Computed values

ωB97M-V/SMD//B3LYP-D4 with no outer waters run on aqueous [Ni(C6H4O2)2(H2O)2]²⁻, octahedral, triplet, ligand bound by 4 phenolic O; ligand, in any protonation state: catecholate finished: lowest Wiberg bond order from Ni to the ligand's phenolic O = 0.20, highest Wiberg bond order from Ni to the ligand's phenolic O = 0.23, lowest Wiberg index between nickel and an aqua ligand = 0.08, highest WBI among the Ni–H2O bonds = 0.12